Computed values

Mg15ZnS16 in P-42m, tetragonal by r2SCAN -> theoretical density 2.18 g/cm3, formation energy ΔE_cp relative to the most competing phases 32 meV per atom, cohesive energy (E_coh) 3.93 eV/atom
GaMoO3 in C2/c, monoclinic by r2SCAN+U -> mean atomic volume 13.0 Å^3/atom
Ti8C3N4 in R-3m, rhombohedral by PBEsol -> net magnetic moment μ 0.00 μB/atom
Sn2SbTe in R3m by r2SCAN+rVV10 -> heat of formation -0.12 eV/atom
K3HI2 in Pnma, orthorhombic by derived from HSE06, and from the study of self-trapping (r2SCAN+rVV10, with the carrier's self-interaction removed), with any spin-orbit correction -> calculated band gap (including any spin-orbit correction) minus the self-trapped hole level depth 2.70 eV
ScTiSi in P4/nmm, tetragonal by r2SCAN -> theoretical density 3.67 g/cm3, cohesive energy (E_coh) 5.20 eV/atom, density of states at the Fermi level 0.606 per eV per atom
NiNbO4(40-1) surface in C2/m, monoclinic by r2SCAN -> adsorption energy E_ads of H at the r2SCAN level -1.71 eV
BaMn(PO4)2 in C2/m, monoclinic by r2SCAN+U -> heat of formation -2.63 eV/atom
Ba4Ce3HfO12 in R-3c, rhombohedral by HSE06 -> calculated bandgap 4.37 eV
BeAl2B2 in Cmmm, orthorhombic by r2SCAN -> theoretical density 2.88 g/cm3, formation energy ΔE_cp relative to the most competing phases 153 meV per atom, cohesive energy (E_coh) 4.59 eV/atom, density of states at the Fermi level 0.19 per eV per atom
NaRhSn in Pnma, (101) surface by r2SCAN -> r2SCAN energy change on adsorption of CO2 without dissociation -1.57 eV
ScTiRu4Al4(010) surface in Cmmm, orthorhombic, sites: 2 by RPA, on RPBE's structures -> adsorption energy of CO in the random phase approximation -0.32 eV
CsLa8Au2Ge2As5Te2 in R3m, rhombohedral by r2SCAN+rVV10 -> heat of formation -1.55 eV/atom
NaPd3 in Pm-3m, cubic by r2SCAN -> theoretical density 9.09 g/cm3, formation energy ΔE_cp relative to the most competing phases 117 meV per atom, cohesive energy (E_coh) 3.36 eV/atom, density of states at the Fermi level 0.97 per eV per atom
ZrNF in R-3m by r2SCAN+rVV10 -> theoretical density 5.88 g/cm3, formation energy ΔE_cp relative to the most competing phases 29 meV per atom, cohesive energy (E_coh) 6.75 eV/atom
zavaritskite (BiOF) in P4/nmm by HSE06 -> calculated smallest direct band-gap energy E_g,dir 4.53 eV; vs experimental value: band gap 3.6 eV (approximate value)
Mg4N2S in Pnma, orthorhombic by r2SCAN+rVV10 -> heat of formation -1.13 eV/atom
CuMg15Ni16O32 in I4/mmm, tetragonal by HSE06 -> calculated bandgap 3.51 eV
NaBaO(OH) in P2_1, monoclinic by r2SCAN+rVV10 -> heat of formation -2.00 eV/atom
Bi11PtTa3MoO28 in P1 by r2SCAN -> theoretical density 9.13 g/cm3, formation energy ΔE_cp relative to the most competing phases 55 meV per atom, cohesive energy (E_coh) 4.94 eV/atom
Li5BeVSiO8 in P-42m, tetragonal by r2SCAN -> theoretical density 2.78 g/cm3, formation energy ΔE_cp relative to the most competing phases 80 meV per atom, cohesive energy (E_coh) 5.35 eV/atom
Bi2O2Te (bismuth oxytelluride) in I4/mmm, tetragonal, ion: O, by: vacancy, directions: 1 by a learned potential (on structures that it relaxed and DFT didn't) -> ML-potential V_O hopping barrier E_mig for the easiest percolating pathway 0.49 eV
Pb2InTe2I in Cmcm, orthorhombic by r2SCAN+rVV10 -> mean atomic volume 34.6 Å^3/atom
CaGeWO6(310) surface in Pna2_1, orthorhombic by r2SCAN -> γ_surf 0.87 J m⁻²